Calculated properties

Calculations on VTc(100)/MnPS3(001) with r2SCAN+rVV10 with HSE06 band edges (remark: this method failed a lab check: a barrier's change between two metals on one substrate) yield an electron barrier of 1.44 eV and a hole barrier of 1.55 eV.